| Compound | System | Method | Remark | Result |
|---|---|---|---|---|
| gas-phase MoH(CO)3⁺ production via e⁻ + MoH(CO)4 → MoH(CO)3⁺ + CO + 2e⁻ | - | r2SCAN-D4//ωB97X-D3(BJ) | not checked against measurements | thermochemical threshold energy at 0 K 9.06 eV |
| NH2/NH-terminated amorphous Si3N4 (4.3 NH2/nm², 4.3 NH/nm²) | reaction RuCpEt(CO)2 → RuC9H10O2* (in which the surface's Si-N bond parts; RuCpEt(CO)2 = dicarbonyl(cyclopentadienyl)(ethyl)ruthenium), surface cell area 1.16 nm² | ωB97M-V//r2SCAN+rVV10 | r2SCAN+rVV10 missed its lab check on barriers; its edge-sharing tetrahedra may be unusually reactive; one patch of a glass that a learned potential made; the slab has a lower form | activation barrier (from the adsorbed state) 1.31 eV; transition-state energy (relative to the separated reactants) 0.44 eV |
| Ti(cyclo[CCHCHCHCH]) adsorbed on Si-terminated C49-TiSi2(021) (axes a < c < b) | - | r2SCAN+rVV10//rev-vdW-DF2 | the same calculation in rev-vdW-DF2 missed its lab check | formation energy (against Ti(s), CH4(g) and H2(g)) 4.12 eV |
| low-density non-crystalline InGaZnO4 (mass density 4.75 g/cm³) | O atom (bonded to 1 In, 1 Ga and 1 Zn at 1.85 to 2.16 Å), defect-free, melt-quenched sample 2 | HSE06 on r2SCAN geometries | such values missed their lab check; a learned potential made the glass | quadrupole coupling C_Q of ¹⁷O 5.07 MHz |